DFT results

crystal  case  functional  remark  result
cyclo[CH₂CH₂CH₂CHCH]_ads → cyclo[CH₂CH₂CHCHCH]_ads + H_ads at the molybdenum (110) surface  -  optB88-vdW//rev-vdW-DF2  not checked against measurements  reaction energy (each species adsorbed separately) -0.24 eV
a-WO₃ with 4.1 OH/nm² (W native oxide model)  reaction O-H* + Ru(EtCp)(NC4H4) → O-Ru(NC4H4)* + EtCpH (Ru(EtCp)(NC4H4) = (ethylcyclopentadienyl)(pyrrolyl)ruthenium), 1.46 nm² cell  HSE06-D3(BJ)//r2SCAN+rVV10  not checked against measurements; one patch of a glass that a learned potential made  reaction energy (from the separated reactants to the adsorbed products) -0.22 eV; reaction energy (from the separated reactants to the separated products) 1.10 eV; desorption energy of the gaseous product 1.32 eV
the reaction TiF2* → TiF* + F* on N/Ti-terminated TiN(100)  -  optB88-vdW//rev-vdW-DF2  this method puts whole depositions too far uphill  reaction energy (each species adsorbed separately) 1.51 eV
clean GaAs(001) β2(2×4)  reaction 2 As (top layer) → As2(g) + a dimer vacancy (desorption of a group V dimer) at the two atoms of one dimer (bare As and bare As), the dimer is a top one, 2.55 nm² cell  HSE06-D3(BJ)//r2SCAN+rVV10  not checked against measurements; for the first to leave a perfect terrace  reaction energy (to the separated products) 3.94 eV
Cu₂O(100) with a bridging OH density of 5.6 nm⁻², as a model of the native oxide on Cu  reaction Ru(chd)(CO)3 → Ru(chd)(CO)2* + CO (Ru(chd)(CO)3 = tricarbonyl(1,3-cyclohexadiene)ruthenium), 1.43 nm² cell  r2SCAN+rVV10  not checked against measurements  reaction energy (from the separated reactants to the adsorbed products) -0.16 eV; reaction energy (from the separated reactants to the separated products) 0.73 eV; reaction energy (from the separated reactants to the separated products, with the surface annealed) 0.52 eV; desorption energy of the gaseous product 0.89 eV
Ru (0001), bare  reaction C6H9* + H2O → hexyne + OH* at a full inhibitor layer of 3-hexyne (bound by hexyne → C6H9* + ½ H2; 3.2 per nm²), 1.57 nm² cell  RPBE//r2SCAN+rVV10  r2SCAN+rVV10 missed its lab check on layers' densities and losses  reaction energy (from the separated reactants to the adsorbed products) 0.26 eV; reaction energy (from the separated reactants to the separated products) 0.06 eV; reaction energy (from the separated reactants to the separated products, with the surface annealed) -0.22 eV; desorption energy of the gaseous product -0.20 eV
SiHCl₃* → SiHCl₂* + Cl* on the Si-terminated NbSi₂(101̄2) surface  -  optB88-vdW//rev-vdW-DF2  not checked against measurements  reaction energy (each species adsorbed separately) -0.98 eV
amorphous SiO2 with 4.1 OH per nm²  reaction [CH3O3S]* + Ru(tmm)(CO)3 → [CH3O3S]Ru(tmm)(CO)2* + CO (Ru(tmm)(CO)3 = tricarbonyl(trimethylenemethane)ruthenium) at a full inhibitor layer of methanesulfonic acid (bound by MeSO3H + OH* → CH3SO3* + H2O; 3.4 per nm²), 1.45 nm² cell  optB88-vdW//r2SCAN+rVV10  not checked against measurements; one patch of a glass that a learned potential made; the slab has a lower form  reaction energy (from the separated reactants to the adsorbed products) 1.09 eV; reaction energy (from the separated reactants to the separated products) 1.32 eV
surface reaction N₂H₄* → NH₂NH* + H* over Rh(111) in the presence of 1.9 adsorbed acac groups per nm²  1.57 nm² cell, acac: acetylacetonate  r2SCAN+rVV10//rev-vdW-DF2  not checked against measurements; the slab's lower magnetic state isn't used  reaction energy (each species adsorbed separately) 0.14 eV
step c-[CH₂CH₂CH₂CH₂CH₂](ad) → c-[CH₂CH₂CH₂CH₂CH](ad) + H(ad) on the Si-terminated (011) facet of PtSi (b < a < c)  -  RPBE//rev-vdW-DF2  not checked against measurements  reaction energy (each species adsorbed separately) -0.86 eV
a-HfO₂ (6.7 OH/nm²)  reaction O-[C3H9Si]* + HfCp2Cl2 → O-Hf(C5H5)2Cl* + [C3H9Si]Cl (HfCp2Cl2 = dichlorobis(cyclopentadienyl)hafnium) at a full inhibitor layer of (dimethylamino)trimethylsilane (bound by SiMe3(NMe2) + H* → SiC3H9* + C2H7N; 2.5 per nm²), 1.19 nm² cell  rev-vdW-DF2//r2SCAN+rVV10  not checked against measurements; one patch of a glass that a learned potential made  reaction energy (from the separated reactants to the separated products) 0.19 eV
the reaction CH3N(CH3)CH2CHN(CH3)CH3* → CH3N(CH3)CH2CN(CH3)CH3* + H* on Ni(111)  -  optB88-vdW//rev-vdW-DF2  not checked against measurements  reaction energy (each species adsorbed separately) -0.14 eV
reaction Al(CH3CH(CH2)CH3)2(Me-amd)* → Al(CH3CH(CH2)CH3)2* + Me-amd* on Al-terminated RuAl(100)  Me-amd: N,N'-dimethylacetamidinate  r2SCAN+rVV10//rev-vdW-DF2  this method puts whole depositions too far uphill  reaction energy (each species adsorbed separately) -0.05 eV
CH₃OH(ads) → CH₃(ads) + OH(ads) on TaSi₂(101̄2) with Si termination  -  rev-vdW-DF2  not checked against measurements  reaction energy (each species adsorbed separately) -1.68 eV
Si(100)-(2×1), with one H on each dimer atom  etch step F2(g) → F (on a further Si and a further Si) + F (on its neighbour Si), with the surface's Si-Si parted (the first reaction of F2 near the Si-Si back bond of (*Ge)(*Si)(*SiH)SiH; Ge in place of one of the site's Si neighbours), 1.18 nm² cell  RPBE//r2SCAN+rVV10  not checked against measurements  reaction energy (from the separated reactants to the product) -4.67 eV
the reaction NH* + O* → OH* + N* on Si-terminated IrSi(011) (axes b < a < c)  -  RPBE//rev-vdW-DF2  not checked against measurements  reaction energy (each species adsorbed separately) -0.43 eV
surface dissociation step SiF₂I₂* + * → SiFI₂* + F* on Ni/Si-terminated NiSi(111)  -  RPBE//rev-vdW-DF2  not checked against measurements  reaction energy (each species adsorbed separately) -1.17 eV
amorphous Al2O3 with 7.2 OH per nm²  reaction OH* + Si(nBu)(OH)3 → C4H11O3Si* + H2O (Si(nBu)(OH)3 = butyltrihydroxysilane), 1.11 nm² cell  HSE06-D3(BJ)//r2SCAN+rVV10  not checked against measurements; one patch of a glass that a learned potential made; the slab has a lower form  reaction energy (from the separated reactants to the adsorbed products) -1.51 eV; reaction energy (from the separated reactants to the separated products) -0.61 eV; desorption energy of the gaseous product 0.90 eV
surface dissociation step SiH₃Cl* + * → SiH₂Cl* + H* on Co/Si-terminated CoSi₂(110)  -  rev-vdW-DF2  not checked against measurements  reaction energy (each species adsorbed separately) -0.92 eV
amorphous organosilicate dielectric (SiCOH) with a CH₂ bridge fraction of 0.25 (model composition Si₃₂C₁₆O₄₈H₃₂)  reaction Si-O + HCl → Si-Cl + H-O of one molecule with one Si-O bond, at one 1.63 Å bond picked for a low transition state, with the attacked Si bonded to 2 O and 2 C, and the leaving O to 2 Si at an angle of 134° to the bond  r2SCAN+rVV10  this method missed its lab check on reaction energies; the glass is a bond-switching model; the attacked bond doesn't fully break  reaction energy (from the free gas and the empty glass, negative if favourable) 0.60 eV
elementary step SiHI* → SiH* + I* on the Si-terminated (210) surface of TiSi (cell with b < c < a)  -  rev-vdW-DF2  not checked against measurements  reaction energy (each species adsorbed separately) 0.13 eV
Si₀.₅Ge₀.₅(100)(2×1) with one H per dimer atom  etch step H(g) → H (on its neighbour Ge), with the surface's Ge-Ge parted (the first reaction of H• near the Si-Ge back bond of (*Ge)(*Si)SiH2; once the site has reacted with 1 H2), at a site where one Ge atom starts bonded to Si at 2.39, Ge at 2.43, Ge at 2.44, Ge at 2.45 Å, 1.22 nm² cell  r2SCAN+rVV10  not checked against measurements; one random arrangement of the alloy  reaction energy (from the separated reactants to the product) -0.89 eV
the reaction SiH2Br* → SiHBr* + H* on Si-terminated tetragonal MoSi2(112)  -  optB88-vdW//rev-vdW-DF2  not checked against measurements  reaction energy (each species adsorbed separately) -0.28 eV
the reaction cyclo[CCHCHCHCHCH]* → CHCHCHCHCHC* on Al-terminated γ-TiAl(110)  -  rev-vdW-DF2  not checked against measurements  reaction energy (each species adsorbed separately) -0.39 eV